Calculated properties

- monoclinic ZrO2 in P2_1/c, C–N complex (CO–NO): DFT (r2SCAN) (remark: C_O(+6) may not be converged; a level of C_O–N_O may be missing) binding energy (positive if they attract) (C_O(+6) + N_O(-1) → C_O–N_O(+5)) 3.13 eV
- BaTiF6 in R-3m, F vacancy (VF), optimal growth conditions for forming the defect: r²SCAN with HSE06 band edges formation energy with Fermi level in mid gap -1.27 eV
- SrMgGa3 (001) surface in I-4m2, terminated by Sr over Ga and, on the other side, terminated by Ga over MgGa: DFT (r2SCAN) mean surface energy 1.09 J/m², mean tensile surface stress averaged over directions 0.3 N/m
- CaPb2UO6 in P21/c, (10-1) surface, ending in O over O: DFT (r2SCAN) calculated gap at face 1.91 eV
- post-titanite CaGe2O5, Cl substitutional on O (ClO), on the 4g position, fractional coordinates 0.16, 0.06, 0: r²SCAN with HSE06 band edges (remark: further charges may be stable) unpaired electrons (charge +1) 0.00, unpaired electrons (charge 0) 1
- Ba8Sb4H2O (101) surface in I4/mmm, terminated by BaO over Ba, from the bulk band edges: hybrid DFT (HSE06) electron affinity 1.3 eV
- Sr2MgTeO6 in C2/m, Te-on-Mg antisite defect (TeMg): hybrid DFT (HSE06) transition level above valence band (+4/+2) 1.70 eV, transition level below conduction band (+4/+2) 2.88 eV
- Sr3B2S6 in C2/c, B vacancy (VB): r²SCAN with HSE06 band edges (remark: further charges may be stable) zero phonon line (hole capture at charge 0) 1.71 eV, relaxation energy (hole capture at charge 0) 1.38 eV, mean phonon energy (hole capture at charge 0) 18 meV, lower bound on the Huang Rhys factor (hole capture at charge 0) 76.7, classical barrier to nonradiative capture (hole capture at charge 0) 0.02 eV